Crystal	Symmetry	Case	Functional	Remark	Result
the gas-phase protolysis Zn(C2H5)2 + HCOOH → Zn(C2H5)(HCOO) + C2H6	-	-	ωB97X-D3(BJ)	-	distance between the Zn and C atoms of the reacting bond in the first reactant 1.96 Å; Zn–C Mayer bond order in the first reactant (reacting bond) 0.97; Hirshfeld charge of Zn in the first reactant 0.48 e; r(H-O) for the reacting bond of reactant 2 0.97 Å; H-O Mayer BO (reacting bond, reactant 2) 0.95
Si0.75Ge0.25(110)/SiO2 interface with Si0.75Ge0.25 pseudomorphically strained to Si	-	Si dangling bond (backed by three Si, a centre of the Pb family) near the interface, 0.9 Å into the Si0.75Ge0.25 from interface 1, total charge 0, reaction: Si• + HF → Si-F + H	r²SCAN+rVV10 + transition-state theory with a kT/h prefactor	one path at one site in one model; the released atom ends up bonded, not free; not checked against measurements	log₁₀ of the forward reaction rate (s⁻¹) including zero-point energy at 125 °C 2.9; log₁₀ of the forward reaction rate (s⁻¹) including zero-point energy at 400 °C 7.2; log10 of the reverse-reaction rate per second with zero-point vibrational energy correction, 125 °C -0.7; log10 of the reverse-reaction rate per second with zero-point vibrational energy correction, 400 °C 5.1
gaseous SnCl3⁺	-	singlet, cation of: tin trichloride	ωB97X-D3(BJ)	-	distance from the tin centre to a ligand chlorine atom 2.215 Å; angle between two Sn–Cl bonds 120 deg
reaction 5 Al(CH3CH(CH2)CH3)3(g) + TaF5(g) → Ta(s) + 5 Al(CH3CH(CH2)CH3)2F(g) + 5/2 CH3CH(CH3)CH3(g) + 5/2 CH3C(CH2)CH3(g)	-	-	RPBE//rev-vdW-DF2	this method missed its lab check, putting depositions too far uphill	reaction energy (electronic) -2.69 eV; Gibbs free energy of reaction at 200 °C and 1 bar partial pressure of each gas -6.08 eV; Gibbs free energy of reaction at 300 °C and 1 bar partial pressure of each gas -6.76 eV; Gibbs free energy of reaction at 400 °C and 1 bar partial pressure of each gas -7.43 eV
amorphous SiO2 with 4.1×10¹⁴ OH/cm²	-	reaction O-[C4H12NSi]* + Hf(OiPr)4 → O-Hf(OiPr)3* + [C4H12NSi]OiPr (Hf(OiPr)4 = tetraisopropoxohafnium) at a full inhibitor layer of bis(dimethylamino)dimethylsilane (bound by SiMe2(NMe2)2 + H* → SiC4H12N* + C2H7N; 2.1 per nm²), 1.45 nm² cell, gas at 10 Pa	transition-state theory on r²SCAN+rVV10	not checked against measurements; an unconfirmed saddle; one patch of a glass that a learned potential made; the slab has a lower form; with estimated vibrations	log10 of the frequency factor for reaction of the adsorbed molecule in s⁻¹ at 250 °C 13.1; log10 of the rate constant from the adsorbed state in s⁻¹ at 250 °C -3.8
monoclinic Ga2 O3	C2/m, No. 12	β-gallia-type structure, axes b < c < a, β = 104°, in uniaxial strain normal to (100), lateral lattice held	r²SCAN	-	separation of the gallium–oxygen neighbours most extended by the load at 0% applied tensile strain 2.016 Å; separation of the gallium–oxygen neighbours most extended by the load at 1.2% applied tensile strain 2.033 Å; separation of the gallium–oxygen neighbours most extended by the load at 3% applied tensile strain 2.063 Å; separation of the gallium–oxygen neighbours most extended by the load at 6% applied tensile strain 2.134 Å; separation of the gallium–oxygen neighbours most extended by the load at 7.5% applied tensile strain 2.198 Å
gas-phase dissociative ionization e⁻ + BMe3(OH2) → BMe2(OH2) + CH3⁺ + 2 e⁻	-	-	ωB97M-V//ωB97X-D3(BJ)	not checked against measurements	thermodynamic threshold energy at 0 K 14.08 eV
isolated neutral Al–Sn diatomic system	-	lowest electronic state found	scalar-relativistic r²SCAN	-	E(HOMO) at a distance of 1.2 Å -5.91 eV; E(HOMO) at a distance of 1.3 Å -5.74 eV; E(HOMO) at a distance of 1.4 Å -5.57 eV; E(HOMO) at a distance of 1.5 Å -5.40 eV; E(HOMO) at a distance of 1.6 Å -5.22 eV; E(HOMO) at a distance of 1.8 Å -4.88 eV
cubic BN	-	Mg-on-B substitution, charge -1	PBEsol (partly with r²SCAN force constants) + T-matrix	not checked against measurements; the defect's scattering is probably a little low; a weak resonance can come from the cell's size	resonant frequency of phonon–defect scattering 8.9 THz
amorphous phase of InGaZnO4 (270 K/ps quench)	-	In atom (neighbours O at 2.07, 2.09, 2.09 and 2.10 Å; nearest metal Ga at 3.17 Å; 2.27 Å from the defect) at an O vacancy (charge +1; the missing O was bonded to 2 In and 1 Ga; nearest metals Ga at 2.0 Å, In at 2.3 Å, In at 2.6 Å, Zn at 2.8 Å and In at 3.1 Å)	LAK on r²SCAN geometries	not checked against measurements; a learned potential made the glass; the isotropic part lacks core polarization; this form is never the stable one in HSE06	¹¹⁵In hyperfine tensor average (Axx + Ayy + Azz)/3 938 MHz; smallest-magnitude principal value of the ¹¹⁵In hyperfine tensor 894 MHz; principal value of A(¹¹⁵In) with the second-largest magnitude 896 MHz; ¹¹⁵In hyperfine interaction along the principal axis of strongest coupling 1023 MHz
half-monolayer (2×1) phase of O in triply coordinated sites on Mo(110)	-	surface Mo atom (bonded to H, O and 10 Mo; 1.1 Å below the adsorbate-free surface's top heavy atom) beside intact adsorbed SiHMe3, coverage 0.89 per nm²	r²SCAN ΔSCF on r²SCAN+rVV10 geometries	its lab check passed, but had no case like this; at best metastable, as a reacted form is lower	Mo 3d5/2 core-electron binding energy (CEBE) from EF on a scale anchored to one measured line 228.09 eV; Mo 3d5/2 binding energy shift relative to the substrate peak 0.19 eV; initial-state contribution to the Mo 3d5/2 core-level shift relative to the substrate peak 0.33 eV; Mo 3d5/2 core-level shift from the substrate line (final-state part only) -0.14 eV
α-Al2O3(0001), hydroxylated, 15.3 bridging OH groups/nm²	-	reaction O-MoCl4* + H2O → O-MoCl3(OH)* + HCl (co-reactant's ligand exchange; following O-H* + MoCl5 → O-MoCl4* + HCl; the grafted Mo is bonded to one O of the surface), 1.37 nm² cell	r²SCAN+rVV10	-	difference in zero-point energy between the transition state and the adsorbed state -0.03 eV; zero-point vibrational energy (ZPVE) correction to the TS energy, relative to the separated reactants 0.07 eV; ΔZPE_ads before reaction 0.10 eV; change in zero-point energy from the separated reactants to the separated products -0.05 eV
amorphous-phase HfO2	-	reaction Hf-O + NH3 → Hf-NH2 + H-O of one molecule with one Hf-O bond, at one 1.92 Å bond picked for a low transition state and for a low product, with the attacked Hf bonded to 7 O, and the leaving O to 2 Hf at an angle of 113° to the bond	rev-vdW-DF2 on r²SCAN+rVV10 geometries	the same calculation in r2SCAN+rVV10 missed its lab check on reaction energies; a learned potential made the glass; other bonds change too; the search is unsure in glasses with a metal; the attacked bond doesn't fully break	ΔEr with respect to the isolated gas molecule and the empty glass host (exothermic if < 0) -0.18 eV
a-Ga-Zn-O (cation ratio Ga:Zn = 2:1)	-	Zn atom (bonded to 4 O; 2.94 Å from the defect) at interstitial H (charge -1; as a hydroxyl; nearest metals Ga at 2.4 Å, Zn at 2.4 Å, Ga at 2.7 Å, Ga at 2.9 Å and Ga at 2.9 Å)	LAK on r²SCAN geometries	such values missed their lab check; a learned potential made the glass; metals trap two of the electrons, and in HSE06 such forms are almost never as stable as charge +1; includes a lasting rearrangement of the glass	⁶⁷Zn quadrupole coupling C_Q (eQV_zz/h) 33.9 MHz
adatom of H on the Se face on free-standing monolayer MoSSe (Janus 2H)	-	-	HSE	-	thermodynamically stable charge state with the Fermi level at mid-gap 0.00 e; most positive thermodynamically stable charge 1 e; lowest stable charge state -1 e
trigonal N1 Ta2	P-31m, No. 162	migration of the Cl interstitial, at rest Cl takes a site of N and pushes that atom out, at the highest saddle for diffusion in three dimensions, Cl next to 4 Ta and 3 N	r²SCAN	-	d_min(Cl-Ta) 2.26 Å; d_min(Cl-N) 2.42 Å; separation of the chlorine atom from the closest ideal Cl-neighboring tantalum lattice site 1.72 Å; jump length λ of the chlorine atom 1.64 Å
gaseous BHMeCl	-	name: chloro(methyl)borane	B2GP-PLYP-D3(BJ)//ωB97X-D3(BJ)	-	IE_v 11.09 eV; adiabatic IE 10.66 eV
ligand substitution reaction [Co(H2O)6]³⁺ + NH3 → [Co(NH3)(H2O)5]³⁺ + H2O in water	-	-	ωB97M-V/SMD//B3LYP-D4 with 12 explicit outer waters	this method missed its lab check; the method's mean absolute error on like measurements is 1.8 log units	log10 of the association constant at 25 °C 8.7; standard Gibbs free energy of reaction at 25 °C -49.7 kJ/mol
Ir_2 cluster on the clean InP(110) surface	-	lowest form found, including any reaction with the surface	HSE06+D3(BJ)//r²SCAN+rVV10	the same calculation in r2SCAN+rVV10 missed its lab check; an atom lies within the surface; it reacts with the surface, and a lower structure may well be missing	energy gain per atom on clustering of isolated adatoms (positive if clustering is favourable) 1.62 eV; E_bind per atom, free-atom reference (positive = stable) 6.49 eV
Ru at the Σ11 (332)[1-10] symmetric tilt grain boundary in fcc Cu	-	substituting for Cu 3.3 Å from the boundary plane, one solute atom per 1.20 nm²	r²SCAN	this method missed its lab check	ΔE_seg (bulk Cu substitutional reference, negative = exothermic segregation) -0.02 eV
NH2* on Rh(211)	-	1.07 nm² cell	rev-vdW-DF2	the surface itself rearranges; at best metastable in rev-vdW-DF2	adlayer formation energy per adsorbate at 17.8/nm², with gaseous NH3 and H2 as reference states 0.48 eV
a-In-Zn-O (cation ratio In:Zn = 1:2)	-	O atom (bonded to 1 In and 3 Zn; 3.02 Å from the defect) at interstitial H (charge -1; as H on metal; nearest metals Zn at 1.6 Å, In at 2.0 Å, Zn at 2.3 Å, Zn at 2.8 Å and In at 3.3 Å)	r²SCAN	not checked against measurements; a learned potential made the glass; usually not the lowest form at this charge; without the cell's charged background, about 0.2 eV higher per unit of positive charge; with the core hole its sign may differ	initial-state contribution to the O 1s binding energy shift from the average over O atoms in the defect-free film -0.28 eV; O 1s BE shift (initial state only, same atom, defective minus pristine) -0.07 eV
polar orthorhombic (Pca21) Hf0.5Zr0.5O2 with La on 6.25% of the cation sites, Al on 6.25% of the cation sites and compensating vacancies on 3.12% of the O sites	-	stress-free, one quasi-random Hf14Zr14La2Al2O62 cell, lowest unconstrained path found for polarization reversal in 32 formula units	GGA-PBEsol	not checked against measurements; the polar phase is strongly distorted; the path passes a structure below both polar states	switching barrier Eb 9.8 meV per formula unit
bare, unpassivated (001) surface of the C54 polymorph of TiSi2	-	O atom (bonded to H, and to Ti of the surface) of intact adsorbed OH, coverage 0.64 per nm²	RPBE ΔSCF on r²SCAN+rVV10 geometries	its lab check passed, but had no case like this; the thin slab distorts; the surface is metastable, as it has a lower form	O 1s core-electron binding energy (CEBE) from EF on a scale anchored to one measured line 530.92 eV